First-principles data

According to HSEsol, the (100) surface of VGe2 (I4/mmm) (9.7 Å film) has a work function of 4.87 eV.

At the DFT (PBEsol) level, a zircon-type PrCrO4(100) slab (10.8 Å slab) shows a work function of 4.56 eV.

According to BEEF-vdW, the (110) surface of Y5PtTe4 (I4/mmm) (11.9 Å film) has a work function of 3.38 eV.

According to HISS, a (110) surface slab of Zr3AlN (approximately 10 Å thick) has a work function of 3.25 eV.

At the hybrid DFT (HSE06) level, a tetragonal LaNi2GeSb(110) slab (P4/nmm, #129) (8.6 Å slab) shows a work function of 4.12 eV.

At the DFT (r2SCAN) level, a hexagonal TiNiSi(10-10) slab (P-62m, #189) (10.5 Å slab) shows a work function of 3.59 eV.

At the DFT (LDA) level, a rhombohedral ZnSn2Bi(11-20) slab (R3m, #160) (8.7 Å slab) shows a work function of 4.34 eV.

According to HISS, an orthorhombic Hf3MnN(110) slab (Cmcm, #63) (9.3 Å slab) (remark: doubtful: this k-mesh is coarse for a metal) has a work function of 3.40 eV.

According to DFT (r2SCAN), a tetragonal Zr2Co2Au(101) slab (P4/mbm, #127) (10.3 Å slab) has a work function of 3.59 eV.

According to DFT (r2SCAN), a hexagonal ordered Nb2CSi0.5Ge0.5(11-20) slab (P-6m2, #187) (8.0 Å slab) has a work function of 3.97 eV.

At the DFT (r2SCAN) level, a (110) surface slab of Zr3RuO (roughly 9 angstroms thick, using the ordered phase's crystallographic axes, outermost zirconium atoms replaced by hafnium) shows a work function of 3.49 eV.

At the r²SCAN+SOC level, the (110) surface of La3Ag4Sn2Ge2 (C2/m) (6.5 Å film) shows a work function of 3.29 eV.

At the r²SCAN+rVV10 level, a tetragonal Ru2NiCuAl4(100) slab (I4mm, #107) (10.0 Å slab) shows a work function of 4.99 eV.

According to DFT (r2SCAN), an orthorhombic CsRbTlSb(100) slab (Imm2, #44) (6.9 Å slab) has a work function of 2.51 eV.

At the DFT (r2SCAN) level, a tetragonal RhCu4Zn5(101) slab (P4/mmm, #123) (5.8 Å slab) shows a work function of 4.24 eV.

According to hybrid DFT (HSE06), a tetragonal NbV4Pt5(101) slab (P4/mmm, #123) (10.7 Å slab) has a work function of 4.43 eV.

At the r²SCAN+SOC level, a 2D form of monoclinic Nb4GeSe8 (C2/m, #12) (N = 2 layers) shows a work function of 5.62 eV.

At the HLE17 level, an orthorhombic TiNi2Cu(001) slab (Pmmn, #59) (13.1 Å slab) shows a work function of 4.39 eV.

At the DFT (r2SCAN) level, a trigonal Sc3GeS2(11-20) slab (P-3m1, #164) (3.7 Å slab) shows a work function of 3.55 eV.

According to DFT (PBEsol), a tetragonal Y4PtIn3(110) slab (P4/mmm, #123) (7.5 Å slab) has a work function of 3.68 eV.

According to vdW-DF2, a rhombohedral Hf2GaC(11-20) slab (R-3m, #166) (9.8 Å slab) has a work function of 3.92 eV.

According to hybrid DFT (HSE06), the (110) surface of TaCoNiAl (F-43m) (8.3 Å film) has a work function of 4.47 eV.

At the DFT (r2SCAN) level, the (001) surface of Fe8Sn (I4/mmm) (7.1 Å film) shows a work function of 4.72 eV.

At the hybrid DFT (HSE06) level, a (101) surface slab of RuIrCu (approximately 10 Å thick) shows a work function of 4.64 eV.